{"compound": "Au5Sn4", "space_group": "I4/m", "system": "(001) surface, 8.1 Å film", "method": "r²SCAN", "remark": "doubtful: it includes the strain energy of another functional's geometry", "E_surf [J m-2]": 0.49}
{"compound": "V2GaC (vanadium gallium carbide)", "space_group": "P63/mmc, hexagonal", "system": "(10-10) surface plane, 12.6 Å film", "method": "GGA-PBEsol", "E_surf [J m-2]": 3.24}
{"compound": "Sc2FeCo3 intermetallic", "space_group": "P63/mmc, hexagonal", "system": "(10-10) surface plane, 12.6 Å film", "method": "r²SCAN", "remark": "doubtful", "E_surf [J m-2]": 1.99}
{"compound": "V5WRu4", "space_group": "P4/mmm", "system": "(110) surface, 6.3 Å film", "method": "r²SCAN+SOC", "remark": "doubtful: it includes the strain energy of another functional's geometry", "E_surf [J m-2]": 2.77}
{"compound": "NbWMo4 intermetallic", "space_group": "Cmm2, orthorhombic", "system": "(010) surface plane, 6.7 Å film", "method": "HSE12s+SOC", "remark": "doubtful: it includes the strain energy of another functional's geometry", "E_surf [J m-2]": 3.38}
{"compound": "Ti4Ni2P3 (titanium nickel phosphide)", "space_group": "Amm2, orthorhombic", "system": "(010) surface plane, 21.4 Å film", "method": "r²SCAN", "E_surf [J m-2]": 2.22}
{"compound": "YTi2Co3 intermetallic", "space_group": "P4/mmm, tetragonal", "system": "(110) surface plane, 10.5 Å film", "method": "GGA-PBEsol", "E_surf [J m-2]": 1.67}
{"compound": "Hg2As3Br(100) slab", "space_group": "C2/c, monoclinic", "system": "8.0 Å film", "method": "MACE-MPA-0 (machine-learned potential)", "E_surf [J m-2]": 0.18}
{"compound": "Pd4Au", "space_group": "Immm", "system": "(001) surface, 20.8 Å film", "method": "vdW-DF-cx", "remark": "doubtful: it includes the strain energy of another functional's geometry", "E_surf [J m-2]": 2.21}
{"compound": "In2AlN3", "space_group": "P-3m1", "system": "(11-20) surface, 9.4 Å film", "method": "GGA-PBEsol", "E_surf [J m-2]": 1.71}
{"compound": "ordered Cs0.2Rb0.8I(100) slab", "space_group": "Immm, orthorhombic", "system": "7.8 Å film", "method": "HSE", "E_surf [J m-2]": 0.16}
{"compound": "Ti6C2N(100) slab", "space_group": "P42/mnm, tetragonal", "system": "5.0 Å film", "method": "HSE", "remark": "doubtful: it includes the strain energy of another functional's geometry", "E_surf [J m-2]": 2.87}
{"compound": "Ag4Al3 intermetallic", "space_group": "R3m, rhombohedral", "system": "(11-20) surface plane, 7.3 Å film", "method": "SCAN+rVV10", "remark": "doubtful: it includes the strain energy of another functional's geometry", "E_surf [J m-2]": 1.23}
{"compound": "Fe4Co3 intermetallic", "space_group": "I4/mmm, tetragonal", "system": "(101) surface plane, 8.3 Å film", "method": "r²SCAN", "E_surf [J m-2]": 2.96}
{"compound": "V8Au intermetallic", "space_group": "I4/mmm, tetragonal", "system": "(110) surface plane, 18.8 Å film", "method": "r²SCAN", "E_surf [J m-2]": 3.22}
{"compound": "CoNi2Ga3 intermetallic", "space_group": "P4/mmm, tetragonal", "system": "(110) surface plane, 8.0 Å film", "method": "r²SCAN+rVV10", "remark": "doubtful: it includes the strain energy of another functional's geometry", "E_surf [J m-2]": 1.68}
{"compound": "Mg2Ir3Zn3 intermetallic", "space_group": "Amm2, orthorhombic", "system": "(010) surface plane, 5.9 Å film", "method": "SCAN+rVV10", "remark": "doubtful: it includes the strain energy of another functional's geometry", "E_surf [J m-2]": 1.88}
{"compound": "LaPd5Al2 intermetallic", "space_group": "I4/mmm, tetragonal", "system": "(100) surface plane, 6.2 Å film", "method": "HSE", "remark": "doubtful: it includes the strain energy of another functional's geometry", "E_surf [J m-2]": 1.36}
{"compound": "InGa4P5", "space_group": "R3m", "system": "(11-20) surface, 5.9 Å film", "method": "PET-OMat-S (machine-learned potential)", "E_surf [J m-2]": 0.71}
{"compound": "TiPtNiZn", "space_group": "I-4m2", "system": "(100) surface, 3.8 Å film", "method": "HSE", "remark": "doubtful: it includes the strain energy of another functional's geometry", "E_surf [J m-2]": 2.00}
{"compound": "Pd8Zn3P2 (palladium zinc phosphide)", "space_group": "Cmmm, orthorhombic", "system": "(110) surface plane, 13.0 Å film", "method": "PET-OMAD-S (machine-learned potential)", "E_surf [J m-2]": 1.20}
{"compound": "IrPt8 intermetallic", "space_group": "I4/mmm, tetragonal", "system": "(001) surface plane, 3.9 Å film", "method": "r²SCAN+SOC", "remark": "doubtful: it includes the strain energy of another functional's geometry", "E_surf [J m-2]": 2.10}
{"compound": "BaAuGe2", "space_group": "Cmcm", "system": "(001) surface, 11.2 Å film", "method": "PET-MAD-S 1.6 (machine-learned potential)", "E_surf [J m-2]": 0.71}
{"compound": "VW2Ge3Si3", "space_group": "I4mm", "system": "(110) surface, 4.6 Å film", "method": "GGA-PBEsol", "E_surf [J m-2]": 2.01}